B6NP4As (#156) | GFN1-xTB (tight binding) | volume: 11.2 Å³/atom
In7AlN8 (Cm), at 8 GPa | DFT (PBEsol) (remark: doubtful: the gap is so narrow that the bands may be inverted) | hole effective mass mh* harmonically averaged over directions: 0.126 m0